DFT results

With ωB97M-V/SMD//B3LYP-D4, we obtain for the aqueous cleavage of the Si-N bond of Si(OH)3-NHCH3 (a cluster model of SiCN) by OH⁻ (3 further explicit waters, etchant at 1 mol/L, associative path) (remark: this method missed its lab check) a Gibbs energy change ΔG for forming the prereaction complex from the separated reactants at 25 °C of -4.3 kJ/mol, a Gibbs free energy of the first transition state (Si-O bond formation and H transfer) relative to the separated reactants at 25 °C of 43.0 kJ/mol, a ΔG(INT1, adduct) at 25 °C relative to separated reactants of 22.8 kJ/mol, a ΔG of TS2 vs. separated reactants (H transfer, 25 °C) of 29.7 kJ/mol, a G(INT2, adduct) − G(separated reactants) at 25 °C of 2.4 kJ/mol and a Gibbs free energy of the third intermediate (adduct) relative to the separated reactants at 25 °C of -15.5 kJ/mol. Calculations on B-substituted wurtzite Al0.67Sc0.33N (8.33% cation-site substitution) (zero stress, single Al28Sc16B4N48 SQS, monodomain state) with DFT (r2SCAN) (remark: the same calculation in r2SCAN+rVV10 missed its lab check) yield a piezoelectric coefficient d33 of 18.7 pm/V, a piezoelectric coefficient d31 of -6.7 pm/V, a piezoelectric coefficient d15 of -2.5 pm/V and a piezoelectric strain coefficient d33,f of a laterally clamped film, along c of 10.37 pm/V. Calculations on the band of the bend of SiH bonded to two C and Si (the lower in wavenumber of 2 such; one mode per cell) at the reacting site before the step CH3(g) + H* → CH4(g) (at a surface Si atom) on H-covered 3C-SiC(001)-2×1 (1.5 nm² per periodic cell) with rev-vdW-DF2 (remark: less sure, as it couples to atoms that were held) yield a band position (harmonic approximation) of 630 1/cm. With B2GP-PLYP-D3(BJ)//ωB97X-D3(BJ), we obtain for the gas-phase dissociative ionization e⁻ + Ru(CO)3(PMe3) → Ru(CO)2(PMe3) + CO⁺ + 2 e⁻ (remark: not checked against measurements) a thermodynamic threshold energy at 0 K of 16.04 eV. Calculations on an In atom (bonded to 5 O; to 4 O without the defect; 3.68 Å from the defect) at interstitial H (charge -1; as a hydroxyl; nearest metals Ga at 2.4 Å, In at 2.6 Å, Ga at 2.7 Å, Zn at 2.8 Å and In at 3.3 Å) in non-crystalline InGaZnO4 with LAK on r2SCAN geometries (remark: such values missed their lab check, which had only other elements; a learned potential made the glass; it may ionize in a larger cell; metals trap two of the electrons, and in HSE06 such forms are almost never as stable as charge +1) yield a ¹¹⁵In NQCC (C_Q) of -194 MHz. Calculations on an isolated system of one neutral vanadium atom and one neutral zirconium atom (best candidate found for the electronic ground state) with scalar-relativistic r2SCAN yield an energy gap between the two lowest electronic configurations found at 1.5 Å of 0.01 eV, an energy gap between the two lowest electronic configurations found at 1.6 Å of 0.43 eV, an energy gap between the two lowest electronic configurations found at 1.8 Å of 0.51 eV and an energy gap between the two lowest electronic configurations found at 2 Å of 0.25 eV. Calculations on h-BN-like layered hexagonal GaN (layers held flat) (wz (0001) in-plane lattice, ε_∥ = -3%) with r2SCAN+rVV10 yield a volume per cation site of 24.13 Å3, a c/a lattice parameter ratio of 1.904 and a half the trace of the in-plane stress tensor (tensile positive) of -15.0 GPa. With HSE06 (partly with r2SCAN force constants) + T-matrix and Boltzmann transport, we obtain for a H interstitial defect in m-HfO2 (q = +1, n_def = 1 × 10²⁰ cm⁻³, no scattering by free carriers) (remark: the same calculation in r2SCAN missed its lab check on dopants that give free carriers; the defect's scattering is probably a little low; the host's anharmonic force constants fit less well than usual) an average phonon-defect scattering rate at 1.5 THz of 0.40 ns⁻¹, an average phonon-defect scattering rate at 2 THz of 1.4 ns⁻¹, an average phonon-defect scattering rate at 3 THz of 9.9 ns⁻¹, an average phonon-defect scattering rate at 4 THz of 23 ns⁻¹, an average phonon-defect scattering rate at 6 THz of 41 ns⁻¹ and an average phonon-defect scattering rate at 8 THz of 50 ns⁻¹. Calculations on the first transition state in the aqueous oxidation of the Si-Si bond of Si(SiH3)(OH)F-SiH3 (a cluster model of silicon) by H2O2 (3 further explicit waters, etchant at 1 mol/L, multistep oxidation; at this point: Si-O forms and H transfer) with B3LYP-D4/C-PCM yield a Si(central)–Si(leaving) bond length of 2.361 angstrom, an imaginary-mode frequency ν_i (magnitude) of 470 1/cm, a r(Si–O, forming) of 1.993 angstrom and an entering group–reaction centre–leaving group angle of 87 degrees. Calculations on gaseous AlMe2(iPr) (name: isopropyldimethylaluminium) with PBE0-D3(BJ)//ωB97X-D3(BJ) (remark: not checked against measurements; the ion is at best metastable) yield an adiabatic electron affinity EA_ad of 0.12 eV and a vertical detachment energy of the anion of 0.81 eV. With vdW-DF2, we obtain for trisilylamine adsorbed on bare cubic TaN(100), distorted (coverage 0.65 per nm², reacted: split into SiH2 (on N and Ta), 3 × H (on Ta) and Si2NH4 (on N and Ta), 3 Si-H and 1 Si-N bonds opened) (remark: the same calculation in r2SCAN+rVV10 missed its lab check; the thin slab distorts; the surface is metastable, as it has a lower form; other products may be lower) an energy change on reactive adsorption of the gas-phase molecule (negative if exothermic) of -2.68 eV. With DFT (r2SCAN), we obtain for Al-site P in ordered Ga0.125Al0.875N in Cm, No. 8 (alloy with ordered site occupancy, 4b crystallographic site with 4 adjacent nitrogen atoms, 1.89 Å away on average) a closest phosphorus–nitrogen distance, charge state +2 of 1.68 angstrom, a displacement of P from the lattice site in charge state +2 of 0.01 angstrom, a closest phosphorus–nitrogen distance, charge state 0 of 1.76 angstrom, a displacement of P from the lattice site in charge state 0 of 0.09 angstrom, a closest phosphorus–nitrogen distance, charge state -2 of 1.82 angstrom and a displacement of P from the lattice site in charge state -2 of 0.60 angstrom. With scalar-relativistic LDA, we obtain for an isolated system of one neutral silver atom and one neutral lead atom (zero of energy at infinitely separated atoms, lowest electronic state obtained) (remark: not checked against measurements; lacks spin-orbit coupling, which matters here) a V(r = 2 Å) of 1.247 eV, a V(r = 2.2 Å) of -1.296 eV and a V(r = 2.4 Å) of -2.220 eV. With RPBE-D3//r2SCAN+rVV10, we obtain for ZrCl4 on Ge(100)-(2×1) with each dimer atom capped by a single Cl (non-dissociative adsorption, θ = 0.78 nm⁻²) (remark: not checked against measurements) an adsorption energy, defined as E(adsorbate/surface) − E(surface) − E(free adsorbate) of -0.07 eV. Calculations on an Os interstitial defect in diamond cubic Si in Fd-3m, No. 227 (charge -1, spin 1/2, about D2d symmetry, nucleus: Si with 4 Si at 2.30 to 2.39 Å and 1 Os at 2.46 Å, 2.46 Å from the atom with the most spin, mean of 4 alike) with PBEsol on HSE06 geometries (remark: the isotropic part lacks core polarization) yield an A_iso(²⁹Si) of -8.35 MHz and an anisotropic part b of the silicon-29 hyperfine interaction (where A∥ = a + 2b) of -8.26 MHz. With PBE0-D3(BJ)//ωB97X-D3(BJ), we obtain for the gas-phase dissociative electron attachment e⁻ + RhMe3 → RhMe2 + CH3⁻ (remark: not checked against measurements) a thermodynamic threshold energy at 0 K of 2.45 eV. With CCSD(T)//PBE0-D3(BJ), we obtain for the gas-phase reaction GaH2(CF3) → GaH(CF3) + H (remark: not checked against measurements) a bond strength as the dissociation enthalpy at T = 298 K of 342.2 kJ/mol. With ωB97M-V//ωB97X-D3(BJ), we obtain for the gas-phase dissociation Ir(C5Me5)(cod) → Ir(C5Me5) + cod (cod: 1,5-cyclooctadiene) (remark: not checked against measurements; a ground state's spin is unsure) a BDE at 0 K of 5.21 eV. With BEEF-vdW on rescaled rev-vdW-DF2 geometries, we obtain for diffusion of O toward the bulk at the Ni/Si-terminated NiSi(111) surface (axes b < a < c, the most weakly bound atom of an adsorbed layer of 10.4 O atoms/nm² (8 per cell), with the others left on the surface, from its most stable site on the surface to that up to 2.15 Å deep) (remark: not checked against measurements; the layer reconstructs the surface, and other reconstructions may be lower; the saddle leads to a state with another adatom moved) an effective barrier for the overall process, ZPE not included of 1.23 eV. Calculations on H_i defect in an MIM stack, Ru(0001)/a-HfO2/Ru(0001) (electrode side of interface 1, 3.2 Å from the interface, 10.5×10¹³ /cm²) with hybrid DFT (HSE06) (remark: one site in one model; run without spin; not checked against measurements) yield a formation energy at the metal gate Fermi level, chemical potential from H2 molecules of 0.14 eV. With transition-state theory on rev-vdW-DF2//r2SCAN+rVV10, we obtain for the etch step *CoCl + *Cl → CoCl2(g) (the Co is an adatom, and takes Cl from the terrace) on Co(0001) with 7.1 Cl per nm² on its terrace (0.84 nm² cell) (remark: not checked against measurements; the products lie above the transition state) a log10[k(25 °C)/s⁻¹] for crossing the barrier of 10.9, a log10[k(250 °C)/s⁻¹] for crossing the barrier of 11.5 and a log10[k(600 °C)/s⁻¹] for crossing the barrier of 11.8. Calculations on a cubic ZrO2 (111) slab model (space group P-43m, 5 cation layers, no substrate) (at -6% biaxial strain, bare, held to its symmetry) with PBEsol on r2SCAN+rVV10 geometries (remark: not checked against measurements) yield a parent-crystal energy at the film's strain, referenced to the bulk monoclinic P21/c phase at zero strain of 250.6 meV per cation. With LAK on r2SCAN geometries, we obtain for a Zn atom (bonded to 5 O at 1.99 to 2.43 Å) in a-InGaZnO (In:Ga:Zn = 2:2:1) (quenched sample no. 6, free of defects) (remark: such values missed their lab check; a learned potential made the glass) an electric quadrupole interaction constant C_Q(⁶⁷Zn) of -22.3 MHz. With ωB97M-V//ωB97X-D3(BJ), we obtain for the gas-phase dissociative ionization e⁻ + HfI(NMe2)2 → HfI(NMe2)⁺ + NMe2 + 2 e⁻ (remark: not checked against measurements) a thermodynamic threshold energy at 0 K of 10.47 eV.